Calculated properties

Task: estimate the rev-vdW-DF2 result for an ordered monolayer of the phosphonic acid C12H27O3P (R-PO(OH)2 → RPO3* + H2, R = dodecyl) on W(110) (clean surface) (4.72 molecules per nm², 1 per cell) (remark: this kind of calculation missed its lab check).
Answer: SAM thickness (uncoated surface's top atom to molecules' top atom, H atoms excluded) 15.7 Å

Task: estimate the rev-vdW-DF2 result for an ordered monolayer of the carboxylic acid C9H18O2 (R-COOH → RCOO* + ½ H2, R = octyl) on Cu(111) (clean surface) (5.21 molecules per nm², 2 per cell) (remark: this kind of calculation missed its lab check).
Answer: SAM thickness (uncoated surface's top atom to molecules' top atom, H atoms excluded) 11.9 Å

Task: estimate the rev-vdW-DF2 result for an ordered monolayer of the phosphonic acid C11H25O4P (R-PO(OH)2 → RPO3H* + H*, R = 11-hydroxyundecyl, H* on a surface anion) on α-Al2O3 (surface orientation (0001), no adsorbates) (5.11 molecules per nm², 1 per cell) (remark: this kind of calculation missed its lab check; protons moved, so the layer isn't quite the equation's product; includes a rearrangement of the surface).
Answer: SAM thickness (uncoated surface's top atom to molecules' top atom, H atoms excluded) 15.7 Å

Task: estimate the rev-vdW-DF2 result for an ordered monolayer of the phosphonic acid C10H6F17O3P (R-PO(OH)2 → RPO3* + H2, R = 1H,1H,2H,2H-perfluorodecyl) on bare Mo(110) (3.58 molecules per nm², 1 per cell) (remark: this kind of calculation missed its lab check).
Answer: SAM thickness (uncoated surface's top atom to molecules' top atom, H atoms excluded) 15.7 Å

Q: What does rev-vdW-DF2 give for an ordered monolayer of the phosphonic acid C11H25O3P (R-PO(OH)2 → RPO3H* + H*, R = undecyl, H* on a surface anion) on clean TiO2 anatase (101) (2.58 molecules per nm², 1 per cell) (remark: this kind of calculation missed its lab check)?
A: The SAM thickness (uncoated surface's top atom to molecules' top atom, H atoms excluded) is 9.0 Å.

Q: What does rev-vdW-DF2 give for an ordered monolayer of the phosphonic acid C8H19O3P (R-PO(OH)2 → RPO3H* + H*, R = octyl, H* on a surface anion) on bare monoclinic HfO2(-111) substrate (2.29 molecules per nm², 1 per cell) (remark: this kind of calculation missed its lab check; protons moved, so the layer isn't quite the equation's product)?
A: The SAM thickness (uncoated surface's top atom to molecules' top atom, H atoms excluded) is 6.6 Å.